First-principles data

Within phonons at Γ and the response to a field (r2SCAN+rVV10), Ag2BeGeTe4 (I-4) (temperature: 600, bands: hse06, carriers: electrons, doping: 19) is found to have an εs (AMSET input) of 13.0 and an effective polar optical phonon energy of 20 meV.